## phosphorus diffusion via Si⁰–Si³⁺–S, with O replaced by S, in Si(110)/SiO₂ interface model A (entry 43: d(Si–Si) = 2.37 Å, ∠Si–O–Si = 145°) at a strain of +6.3%
PET-MAD (a learned potential) results
site energy difference (final site minus initial site): 0.674 eV
activation barrier Ea for the diffusion jump: 1.20 eV

## Cu Σ5(210) GB with interstitial S (site 1) in a 2× supercell
r²SCAN (CP2K, on a learned potential's structure) results
RA product: 0.651 fΩ m²